Calculated properties

## Pt4SSe6Te (space group P3m1), Bi_Se defect (site 3 of 6), on 1 of 24 sublattice sites
optB88-vdW results
D(E) averaged from about 0.4 eV below to about 0.4 eV above E_F: 0.281 states/eV per atom

## HfZrO4 (space group P21/c), (001) surface, 5.4 Å film
GGA-PBEsol results
electron affinity (EA): 3.16 eV